Computed values

| compound | symmetry | theory | remark | result |
|---|---|---|---|---|
| Hf2Ta5W6 | No. 166 | r²SCAN | - | density ρ 16.69 g/cm³; energy relative to competing phases 59 meV/atom; cohesion energy 7.77 eV/atom; Fermi-level density of states 0.44 per eV per atom |
| Co3MoN4 | No. 121 | r²SCAN | - | density ρ 6.26 g/cm³; energy relative to competing phases 86 meV/atom; cohesion energy 4.97 eV/atom |
| Ag2Se5Ta2 | No. 11 | r²SCAN+rVV10 | the magnetic order is undecided | net spin moment 0.06 μB per atom |
| CaF6Mn2 | No. 164 | r²SCAN+U | - | computed band gap 4.62 eV |